Simulation summary

Within harmonic transition-state theory on r²SCAN+rVV10//rev-vdW-DF2, the reaction CCHCCHCC* → CCHCC* + CHC* on Ru(10-15) (remark: the same calculation in rev-vdW-DF2 missed its lab check on barriers) is found to have a log10(k<sub>f</sub>/s⁻¹) at 200 °C of 3.3, a log10(k<sub>f</sub>/s⁻¹) at 300 °C of 5.1, a log10(k<sub>f</sub>/s⁻¹) at 400 °C of 6.3 and a log10 of the reverse reaction rate per site in s⁻¹ at unit coverages and 300 °C of -1.3.

Within harmonic transition-state theory on r²SCAN+rVV10//rev-vdW-DF2, breakdown of Al(CH<sub>3</sub>)F already adsorbed on molybdenum (111) into AlF* and CH<sub>3</sub>* (remark: the same calculation in rev-vdW-DF2 missed its lab check on barriers) is found to have a log10(k<sub>f</sub>/s⁻¹) at 200 °C of 7.6, a log10(k<sub>f</sub>/s⁻¹) at 300 °C of 8.7, a log10(k<sub>f</sub>/s⁻¹) at 400 °C of 9.4 and a log10 of the reverse reaction rate per site in s⁻¹ at unit coverages and 300 °C of 8.4.